Q: What does LAK with a full core hole on r2SCAN geometries give for an O atom (neighbours Ga at 1.84 Å (which has 4 O), Ga at 1.90 Å (5 O), Ga at 2.00 Å (5 O)) in In-Ga-O in the amorphous phase (In:Ga at. ratio 1:5) (melt-quench model no. 2, without defects, 1 eV smearing, energy calibration from the experimental ZnO peak position) (remark: such values missed their lab check; a learned potential made the glass)?
A: The onset of the O K-edge absorption (where the cross-section reaches 0.25 Mb) is 532.85 eV, the centroid of the O K-edge absorption (over 528 to 548 eV) is 538.83 eV, the peak energy of the O K-edge absorption (1st of 2 peaks) is 534.8 eV and the peak energy of the O K-edge absorption (2nd of 2 peaks) is 537.9 eV.

Task: estimate the r2SCAN with half a core hole result for an O atom (neighbours Ga at 1.89 Å (which has 4 O), Zn at 2.01 Å (4 O), Zn at 2.03 Å (5 O), In at 2.12 Å (6 O)) in amorphous In-Ga-Zn-O (In:Ga:Zn = 1:1:2) (melt-quench model no. 6, without defects, 1 eV smearing, energy calibration from the experimental ZnO peak position) (remark: such values missed their lab check; a learned potential made the glass).
Answer: onset of the O K-edge absorption (where the cross-section reaches 0.25 Mb) 532.21 eV, centroid of the O K-edge absorption (over 528 to 548 eV) 539.17 eV and peak energy of the O K-edge absorption (the only peak) 536.2 eV

Task: estimate the r2SCAN with a full core hole result for an O atom (neighbours Zn at 1.99 Å (which has 4 O), Zn at 2.05 Å (4 O), Zn at 2.06 Å (4 O), In at 2.26 Å (5 O)) in In-Zn-O in the amorphous phase (In:Zn at. ratio 1:1) (melt-quench model no. 6, without defects, 1 eV smearing, energy calibration from the experimental ZnO peak position) (remark: such values missed their lab check; a learned potential made the glass).
Answer: onset of the O K-edge absorption (where the cross-section reaches 0.25 Mb) 531.53 eV, centroid of the O K-edge absorption (over 528 to 548 eV) 538.31 eV, peak energy of the O K-edge absorption (1st of 3 peaks) 533.7 eV, peak energy of the O K-edge absorption (2nd of 3 peaks) 535.5 eV and peak energy of the O K-edge absorption (3rd of 3 peaks) 539.9 eV

Q: What does r2SCAN with half a core hole give for the mean spectrum of 56 random O atoms in In-Zn-O in the amorphous phase (In:Zn at. ratio 5:1) (without defects, with a broadening of 1 eV, energy calibration based on the measured peak position of ZnO) (remark: such values missed their lab check; a learned potential made the glass)?
A: The onset of the O K-edge absorption (where the cross-section reaches 0.25 Mb) is 531.28 eV, the centroid of the O K-edge absorption (over 528 to 548 eV) is 538.38 eV, the peak energy of the O K-edge absorption (1st of 2 peaks) is 533.5 eV and the peak energy of the O K-edge absorption (2nd of 2 peaks) is 538.3 eV.

Q: What does r2SCAN with half a core hole give for an O atom (neighbours Ga at 1.82 Å (which has 4 O), Zn at 1.94 Å (5 O), Ga at 1.97 Å (5 O)) in amorphous In-Ga-Zn-O (In:Ga:Zn = 1:3:2) (melt-quench model no. 5, without defects, 1 eV smearing, energy calibration from the experimental ZnO peak position) (remark: such values missed their lab check; a learned potential made the glass)?
A: The onset of the O K-edge absorption (where the cross-section reaches 0.25 Mb) is 532.62 eV, the centroid of the O K-edge absorption (over 528 to 548 eV) is 539.19 eV, the peak energy of the O K-edge absorption (1st of 3 peaks) is 535.2 eV, the peak energy of the O K-edge absorption (2nd of 3 peaks) is 540.8 eV and the peak energy of the O K-edge absorption (3rd of 3 peaks) is 544.5 eV.

Task: estimate the LAK with a full core hole on r2SCAN geometries result for an O atom (neighbours Ga at 1.81 Å (which has 4 O), Ga at 1.85 Å (4 O), Zn at 1.99 Å (4 O)) in amorphous Ga-Zn oxide (Ga:Zn = 5:1) (defect-free, quenched sample 2, 1 eV broadening, energy scale calibrated to ZnO's measured peak) (remark: such values missed their lab check; a learned potential made the glass).
Answer: onset of the O K-edge absorption (where the cross-section reaches 0.25 Mb) 532.49 eV, centroid of the O K-edge absorption (over 528 to 548 eV) 538.75 eV, peak energy of the O K-edge absorption (1st of 4 peaks) 534.2 eV, peak energy of the O K-edge absorption (2nd of 4 peaks) 536.9 eV, peak energy of the O K-edge absorption (3rd of 4 peaks) 539.3 eV and peak energy of the O K-edge absorption (4th of 4 peaks) 542.8 eV

Task: estimate the r2SCAN with a full core hole result for an O atom (neighbours Zn at 1.94 Å (which has 4 O), Zn at 1.98 Å (4 O), Zn at 2.00 Å (4 O), In at 2.16 Å (6 O)) in In-Zn-O in the amorphous phase (In:Zn at. ratio 1:2) (melt-quench model no. 3, without defects, 1 eV smearing, energy calibration from the experimental ZnO peak position) (remark: such values missed their lab check; a learned potential made the glass).
Answer: onset of the O K-edge absorption (where the cross-section reaches 0.25 Mb) 532.29 eV, centroid of the O K-edge absorption (over 528 to 548 eV) 538.75 eV, peak energy of the O K-edge absorption (1st of 3 peaks) 534.2 eV, peak energy of the O K-edge absorption (2nd of 3 peaks) 537.6 eV and peak energy of the O K-edge absorption (3rd of 3 peaks) 545.3 eV

Q: What does LAK with a full core hole on r2SCAN geometries give for an O atom (neighbours Zn at 1.88 Å (which has 4 O), Zn at 1.93 Å (4 O), In at 2.07 Å (5 O); 3.32 Å from the defect) at an O vacancy (charge 0; the missing O was bonded to 3 In; nearest metals In at 1.8 Å, In at 1.9 Å, In at 2.3 Å, Zn at 3.1 Å and Zn at 3.2 Å) in In-Zn-O in the amorphous phase (In:Zn at. ratio 1:5) (broadening of 1 eV, energy axis shifted so the ZnO peak matches experiment) (remark: such values missed their lab check; a learned potential made the glass)?
A: The onset of the O K-edge absorption (where the cross-section reaches 0.25 Mb) is 530.36 eV, the centroid of the O K-edge absorption (over 528 to 548 eV) is 538.65 eV, the peak energy of the O K-edge absorption (1st of 5 peaks) is 531.0 eV, the peak energy of the O K-edge absorption (2nd of 5 peaks) is 533.7 eV, the peak energy of the O K-edge absorption (3rd of 5 peaks) is 536.5 eV and the peak energy of the O K-edge absorption (4th of 5 peaks) is 541.7 eV.

Q: What does LAK with a full core hole on r2SCAN geometries give for an O atom (neighbours Zn at 1.93 Å (which has 4 O), Zn at 1.94 Å (4 O), Ga at 2.02 Å (5 O), In at 2.25 Å (6 O)) in amorphous In-Ga-Zn-O (In:Ga:Zn = 5:1:6) (melt-quench model no. 6, without defects, 1 eV smearing, energy calibration from the experimental ZnO peak position) (remark: such values missed their lab check; a learned potential made the glass)?
A: The onset of the O K-edge absorption (where the cross-section reaches 0.25 Mb) is 532.18 eV, the centroid of the O K-edge absorption (over 528 to 548 eV) is 538.56 eV, the peak energy of the O K-edge absorption (1st of 2 peaks) is 534.8 eV and the peak energy of the O K-edge absorption (2nd of 2 peaks) is 537.5 eV.

Task: estimate the r2SCAN with half a core hole result for an O atom (neighbours Ga at 1.85 Å (which has 4 O), Ga at 1.90 Å (4 O), Ga at 1.98 Å (5 O)) in a-InGaZnO$_{4}$ cooled at a rate of 270 × 10¹² K/s (melt-quench model no. 6, without defects, 1 eV smearing, energy calibration from the experimental ZnO peak position) (remark: such values missed their lab check; a learned potential made the glass).
Answer: onset of the O K-edge absorption (where the cross-section reaches 0.25 Mb) 532.88 eV, centroid of the O K-edge absorption (over 528 to 548 eV) 539.16 eV, peak energy of the O K-edge absorption (1st of 4 peaks) 534.8 eV, peak energy of the O K-edge absorption (2nd of 4 peaks) 536.7 eV, peak energy of the O K-edge absorption (3rd of 4 peaks) 539.4 eV and peak energy of the O K-edge absorption (4th of 4 peaks) 545.7 eV

Task: estimate the LAK with a full core hole on r2SCAN geometries result for an O atom (neighbours Ga at 1.85 Å (which has 4 O), Ga at 1.86 Å (4 O), Zn at 2.01 Å (4 O)) in amorphous In-Ga-Zn oxide (In:Ga:Zn = 2:3:1) (defect-free, quenched sample 5, 1 eV broadening, energy scale calibrated to ZnO's measured peak) (remark: such values missed their lab check; a learned potential made the glass).
Answer: onset of the O K-edge absorption (where the cross-section reaches 0.25 Mb) 532.38 eV, centroid of the O K-edge absorption (over 528 to 548 eV) 538.63 eV, peak energy of the O K-edge absorption (1st of 2 peaks) 534.9 eV and peak energy of the O K-edge absorption (2nd of 2 peaks) 537.3 eV

Q: What does r2SCAN with a full core hole give for an O atom (neighbours Ga at 1.84 Å (which has 4 O), Zn at 1.90 Å (4 O), Zn at 1.98 Å (4 O)) in amorphous Ga-Zn oxide (Ga:Zn = 1:5) (defect-free, quenched sample 2, 1 eV broadening, energy scale calibrated to ZnO's measured peak) (remark: such values missed their lab check; a learned potential made the glass)?
A: The onset of the O K-edge absorption (where the cross-section reaches 0.25 Mb) is 532.11 eV, the centroid of the O K-edge absorption (over 528 to 548 eV) is 538.36 eV, the peak energy of the O K-edge absorption (1st of 2 peaks) is 537.0 eV and the peak energy of the O K-edge absorption (2nd of 2 peaks) is 539.6 eV.

Task: estimate the r2SCAN with a full core hole result for an O atom (neighbours Ga at 1.83 Å (which has 4 O), Ga at 1.86 Å (4 O), In at 2.17 Å (5 O); 2.64 Å from the defect) at an O vacancy (charge 0; the missing O was bonded to 2 In and 2 Ga; nearest metals Ga at 1.5 Å, In at 1.8 Å, In at 2.2 Å, Ga at 2.5 Å and Ga at 3.7 Å) in In-Ga-O in the amorphous phase (In:Ga at. ratio 1:2) (broadening of 1 eV, energy axis shifted so the ZnO peak matches experiment) (remark: such values missed their lab check; a learned potential made the glass).
Answer: onset of the O K-edge absorption (where the cross-section reaches 0.25 Mb) 532.55 eV, centroid of the O K-edge absorption (over 528 to 548 eV) 538.36 eV, peak energy of the O K-edge absorption (1st of 2 peaks) 534.1 eV and peak energy of the O K-edge absorption (2nd of 2 peaks) 535.6 eV

Q: What does r2SCAN with half a core hole give for an O atom (neighbours Zn at 1.97 Å (which has 5 O), Ga at 1.97 Å (4 O), In at 2.19 Å (3 O), In at 2.22 Å (6 O); 3.6 Å from the defect) at an O vacancy (charge 0; the missing O was bonded to 3 In; nearest metals In at 1.5 Å, In at 2.3 Å, In at 2.8 Å, In at 3.8 Å and In at 3.9 Å) in amorphous In-Ga-Zn-O (In:Ga:Zn = 4:1:1) (broadening of 1 eV, energy axis shifted so the ZnO peak matches experiment) (remark: such values missed their lab check; a learned potential made the glass; includes a lasting rearrangement of the glass)?
A: The onset of the O K-edge absorption (where the cross-section reaches 0.25 Mb) is 532.01 eV, the centroid of the O K-edge absorption (over 528 to 548 eV) is 538.79 eV, the peak energy of the O K-edge absorption (1st of 3 peaks) is 534.3 eV, the peak energy of the O K-edge absorption (2nd of 3 peaks) is 538.2 eV and the peak energy of the O K-edge absorption (3rd of 3 peaks) is 542.5 eV.

Task: estimate the r2SCAN with a full core hole result for an O atom (neighbours Ga at 1.82 Å (which has 4 O), Zn at 2.00 Å (4 O), In at 2.16 Å (5 O), In at 2.40 Å (6 O)) in amorphous In-Ga-Zn-O (In:Ga:Zn = 2:1:2) (melt-quench model no. 7, without defects, 1 eV smearing, energy calibration from the experimental ZnO peak position) (remark: such values missed their lab check; a learned potential made the glass).
Answer: onset of the O K-edge absorption (where the cross-section reaches 0.25 Mb) 532.15 eV, centroid of the O K-edge absorption (over 528 to 548 eV) 538.56 eV, peak energy of the O K-edge absorption (1st of 3 peaks) 533.7 eV, peak energy of the O K-edge absorption (2nd of 3 peaks) 535.6 eV and peak energy of the O K-edge absorption (3rd of 3 peaks) 538.8 eV

Task: estimate the r2SCAN with half a core hole result for an O atom (neighbours Zn at 1.93 Å (which has 4 O), Zn at 1.97 Å (4 O), Zn at 1.98 Å (4 O), In at 2.40 Å (5 O); 3.06 Å from the defect) at an O vacancy (charge 0; the missing O was bonded to 3 In and 1 Zn; nearest metals Zn at 1.7 Å, In at 2.0 Å, In at 2.2 Å, In at 2.8 Å and Zn at 3.0 Å) in amorphous In-Ga-Zn-O (In:Ga:Zn = 5:1:3) (broadening of 1 eV, energy axis shifted so the ZnO peak matches experiment) (remark: such values missed their lab check; a learned potential made the glass; it may ionize in a larger cell).
Answer: onset of the O K-edge absorption (where the cross-section reaches 0.25 Mb) 531.29 eV, centroid of the O K-edge absorption (over 528 to 548 eV) 538.59 eV, peak energy of the O K-edge absorption (1st of 4 peaks) 533.0 eV, peak energy of the O K-edge absorption (2nd of 4 peaks) 535.8 eV, peak energy of the O K-edge absorption (3rd of 4 peaks) 538.9 eV and peak energy of the O K-edge absorption (4th of 4 peaks) 545.4 eV